HSE gives Ga₇AlP₄As₄ (R3m) a calculated widest gap near the Fermi level of 1.978 eV and a calculated gap between filled and empty levels of 1.978 eV.
MS-PBEl gives a (110)-oriented surface of V₈Ru (I4/mmm) (6.3 Å thick film) a calculated band gap of 0.0 eV.
BEEF-vdW predicts that a (001)-oriented surface of Ir₂In₅ (C2/c) (3.8 Å thick film) has a calculated band gap of 0.0 eV.
HSE predicts that a thin (111)-oriented layer of YbIn₃ (thickness ≈ 8 Å, Ga substituted for the outermost In) has a work function of 3.3 eV.
LDA gives a (0001)-oriented surface of Sc₄Co₂Au (R-3m) (14.2 Å thick film) a work function of 2.9 eV.
HSE gives the (001) surface of VNbO4 (C2/m) (18.7 Å film) an electron affinity of 3.2 eV.
HSE gives a (10-10)-oriented surface of Hf₃PdNi₂Al₃ (P-62m) (18.0 Å thick film) a density of states within about 0.2 eV of the Fermi level of 0.345 states/eV per atom.
HSE gives Co substituting for Mn in SrMnF₅ (C2/c) (sublattice concentration 1/4) (remark: not the ground state; doubtful) a calculated widest gap near the Fermi level of 2.170 eV.
BEEF-vdW gives Br substituting for C in Ti₃AlC (R-3m) (sublattice concentration 1/7) a density of states within about 0.4 eV of the Fermi level of 0.874 states/eV per atom.
SOGGA predicts that a (0001)-oriented surface of Pt₂AuTe₃ (P-3m1) (15.3 Å thick film) has a density of states within about 0.2 eV of the Fermi level of 0.342 states/eV per atom.
r²SCAN+D3(BJ) predicts that P substituting for O (site 3 of 3) in WAlO₄ (C2/m) (sublattice concentration 1/24) has a calculated gap between filled and empty levels of 0.247 eV.
HSE03 gives a freestanding sheet of TiMo₄S₈Se₂ (Cm) (thickness of 2 layers) (remark: doubtful) a work function of 5.9 eV.
HISS predicts that As substituting for C in a sheet of CoC₄N₂H₄Cl₂ (sublattice concentration 1/8) (remark: doubtful: the run may have ended in a false, metastable or unconverged electronic or spin state) has an ionization potential of 5.2 eV.
optB88-vdW predicts that a neutral S vacancy (site 1 of 6) in CdHg3Zn2S6 (P3m1) (36-atom cell, from the pure elements) (remark: doubtful: it includes the strain energy of another functional's geometry) has a formation energy of 1.2 eV.
HSE gives a neutral C interstitial in Y2PdAg (P4/mmm) (32-atom cell, from the pure elements) (remark: doubtful: it includes the strain energy of another functional's geometry) a formation energy of 0.3 eV.
r²SCAN gives the (100) surface of Hf2B3 (Cmcm) (3.4 Å film) a density of states within about 0.2 eV of the Fermi level of 0.426 states/eV per atom.
PET-OMat-S (machine-learned potential) predicts that HfTa₂NbN₄ (P3m1) has a shear modulus (Hill average) of 162.0 GPa, a Young's modulus (Hill average) of 416.3 GPa, an elastic constant C11 of 544.8 GPa, an elastic constant C12 of 210.9 GPa, an elastic constant C13 of 209.2 GPa and an elastic constant C33 of 554.4 GPa.
r²SCAN predicts that CrCoGe (P6₃/mmc) has a density of states within about 0.4 eV of the Fermi level of 0.567 states/eV per atom, a spin polarisation near the Fermi level of 23.82 % and a largest spin moment on one atom of 2.877 μB.
r²SCAN gives Au₂Cu₂SnSb (I4mm) a density of states within about 0.2 eV of the Fermi level of 0.291 states/eV per atom.
HSE gives a (10-10) film of RhIn2 (about 13 Å thick, with Mg for the outermost In) a calculated band gap of 0.0 eV.
r²SCAN gives a (11-20)-oriented surface of Ag₃Cu₂Al₃ (P3m1) (4.3 Å thick film) a mean distance to the nearest neighbour of 2.553 Å, a distance between the film's outermost nuclei of 2.931 Å and a shortest distance between two atoms of 2.302 Å.
HSE gives La substituting for Nb in cubic perovskite BaNbO₃ (Pm-3m) (sublattice concentration 1/7) a substitution energy of -0.9 eV.
HSE gives YbFe₄Ge₂ (P4₂/mnm) (remark: doubtful: it includes the strain energy of another functional's geometry) a formation energy of 0.1 eV/atom.
r²SCAN+rVV10 predicts that Ru₂Co₃Al₅ (P4/mmm) has a density of states within about 0.2 eV of the Fermi level of 0.385 states/eV per atom.
r²SCAN predicts that a (100)-oriented surface of Au₃InAl (P2₁/m) (10.8 Å thick film) (remark: doubtful: the cells may differ in a second way, such as a distortion that only some of them made, so their differences needn't come from the stated change) has a surface energy of 0.6 J/m2.
HSE gives the (101) surface of TiAu2 (I4/mmm) (9.5 Å film) a density of states within about 0.2 eV of the Fermi level of 0.301 states/eV per atom, a spin polarisation near the Fermi level of -16.78 % and a largest spin moment on one atom of 1.173 μB.
GGA-PBEsol predicts that a (100)-oriented surface of Au₃InGaSb (P2₁/m) (7.7 Å thick film) has a surface energy of 0.8 J/m2.
PBEsol+D3(BJ) predicts that the (110) surface of InGaAs2 (I-42d) (12.5 Å film) has an ionization potential of 4.9 eV.
HSE gives a thin (10-11)-oriented layer of iron monostannide (FeSn) (thickness ≈ 8 Å, Ge substituted for the outermost Sn) (remark: doubtful) a work function of 4.5 eV.
r²SCAN predicts that a (110)-oriented surface of Ta₃VW₂ (P4/mmm) (9.0 Å thick film) has a mean distance to the nearest neighbour of 2.692 Å, a distance between the film's outermost nuclei of 6.733 Å and a shortest distance between two atoms of 2.640 Å.
optB88-vdW predicts that MoSSe (R3m) has a hole mass (harmonic mean over directions) of 0.916 m_e.
mTASK predicts that a (100)-oriented surface of YRhAu₂ (I4/mmm) (4.0 Å thick film) has a work function of 3.0 eV.